- PtRhF6 (P-1): DFT (r2SCAN) C11 92.7 GPa, C12 27.8 GPa, C13 52.0 GPa, C22 78.4 GPa, C23 49.5 GPa, C33 99.6 GPa
- LaY5Sb6 (C2/m): r2SCAN+rVV10 C44 54.4 GPa, C55 54.3 GPa, C66 40.0 GPa, C15 -20.0 GPa, C25 20.0 GPa, C35 -0.1 GPa
- Pt5Ge (C2/m, No. 12): DFT (r2SCAN) C11 299 GPa, C12 238 GPa, C13 167 GPa, C22 294 GPa, C23 207 GPa, C33 290 GPa
- YScRh (Pnma, No. 62): DFT (r2SCAN) C44 7.6 GPa, C55 15.0 GPa, C66 23.5 GPa
- Ni9ZnSb2 (P4/mmm, No. 123): DFT (r2SCAN) C11 285 GPa, C12 134 GPa, C13 149 GPa, C33 254 GPa, C44 106 GPa, C66 96.0 GPa
- KSb(PO4)2 (R-3, No. 148): DFT (r2SCAN) C11 115 GPa, C12 5.8 GPa, C13 12.6 GPa, C33 25.3 GPa, C44 22.3 GPa, C14 6.5 GPa
- HfPtAu (I4mm): DFT (r2SCAN) C11 248 GPa, C12 183 GPa, C13 135 GPa, C33 320 GPa, C44 76.4 GPa, C66 126 GPa
- K3InCl6 (P2_1/c, No. 14): r2SCAN+rVV10 C46 -1.8 GPa
- CrFeB (Ima2, No. 46): DFT (r2SCAN) C11 382 GPa, C12 117 GPa, C13 127 GPa, C22 435 GPa, C23 94.1 GPa, C33 411 GPa
- BaCaMgAsP (Cmc21): r2SCAN+rVV10 C44 25.2 GPa, C55 36.2 GPa, C66 45.8 GPa
- Sn5O2(PO4)2 (P-1, No. 2): DFT (r2SCAN) C24 0.9 GPa, C25 0.8 GPa, C26 4.8 GPa, C34 4.1 GPa, C35 1.2 GPa, C36 -2.4 GPa
- Cr2WF8 (P-1, No. 2): r2SCAN+U C11 176 GPa, C12 30.4 GPa, C13 49.2 GPa, C22 67.7 GPa, C23 77.6 GPa, C33 144 GPa
- BaTa2F12 (P1, No. 1): DFT (r2SCAN) C44 14.3 GPa, C55 7.8 GPa, C66 4.5 GPa, C14 -1.3 GPa, C15 4.4 GPa, C16 0.0 GPa
- C7H8Cl3N4ORe (P-1): r2SCAN+rVV10 C45 3.4 GPa, C46 1.2 GPa, C56 1.0 GPa
- YZnInTe3 (Cmcm, No. 63): r2SCAN+rVV10 C44 0.0 GPa, C55 21.5 GPa, C66 23.9 GPa
- Ge5Si11 (Cm): DFT (r2SCAN) C44 76.8 GPa, C55 75.1 GPa, C66 51.0 GPa, C15 4.9 GPa, C25 5.5 GPa, C35 -10.4 GPa
- La3In2Ga3O12 (Ia-3d): DFT (r2SCAN) C11 244 GPa, C12 102 GPa, C44 61.5 GPa
- ScZr3N (Pm-3m, No. 221): DFT (r2SCAN) C11 189 GPa, C12 97.1 GPa, C44 79.5 GPa
- C3H10Cl2N2O4 (P-1, No. 2): r2SCAN+rVV10 C44 5.9 GPa, C55 9.5 GPa, C66 14.1 GPa, C14 -0.1 GPa, C15 -3.4 GPa, C16 0.5 GPa
- C34H18O20Sr5 (P-1): r2SCAN+rVV10 C24 -2.0 GPa, C25 0.0 GPa, C26 6.1 GPa, C34 1.6 GPa, C35 3.9 GPa, C36 2.3 GPa
- Sr4AuGa3 (Pmm2, No. 25): DFT (r2SCAN) C11 68.6 GPa, C12 22.3 GPa, C13 21.3 GPa, C22 46.9 GPa, C23 29.5 GPa, C33 46.1 GPa
- Sr2MnCrN4 (Pmmn, No. 59): DFT (r2SCAN) (remark: elastically unstable) C11 210 GPa, C12 45.5 GPa, C13 53.1 GPa, C22 195 GPa, C23 79.8 GPa, C33 188 GPa
- BaAg2SiTe4 (I222): r2SCAN+rVV10 C44 9.5 GPa, C55 14.7 GPa, C66 20.1 GPa
- Ru2Zn3Sn2 (Pnma, No. 62): DFT (r2SCAN) C11 248 GPa, C12 81.1 GPa, C13 76.5 GPa, C22 220 GPa, C23 98.0 GPa, C33 201 GPa